Crystal & Symmetry & Functional & T$_c$ (μ* = 0.10) [K] & T$_c$ (μ* = 0.16) [K] \\
\hline
monoclinic Sr$_2$Mg$_3$Zn$_2$ & #12 & DFT-r2SCAN & 0.97 & 0.22 \\